Task: estimate the ωB97X-D3(BJ) result for gaseous B(allyl)Me2 (name: (allyl)dimethylborane).
Answer: stockholder (Hirshfeld) charge on B 0.20 e, Hirshfeld partial charge on the allyl moiety -0.08 e and q_Hirshfeld per Me ligand -0.06 e

Q: What does ωB97X-D3(BJ) give for gaseous BCl2(NHMe) (name: dichloro(methylamino)borane)?
A: The stockholder (Hirshfeld) charge on B is 0.17 e, the partial charge per Cl atom (Hirshfeld) is -0.09 e and the Hirshfeld charge on the methylamido ligand is 0.02 e.